First-principles data

With PET-OMAD-S (machine-learned potential), we obtain for SnPb3Ge4 (I-42m) an elastic constant C44 of 20.69 GPa, a max. Γ phonon freq. (computed cell) of 204.0 cm-1, a Poisson's ratio (Voigt–Reuss–Hill average) of 0.344, an isotropic aggregate VP of 3.029 km s⁻¹, a polycrystalline transverse sound velocity of 1.476 km s⁻¹ and a ΘD (elastic) of 157.3 K.

Calculations on PdCoOSe (R3m) with MACE-MPA-0 (machine-learned potential) (remark: doubtful: it relaxed to a cell whose proportions differ from the given one's by over 8%) yield an elastic constant C44 of 20.04 GPa.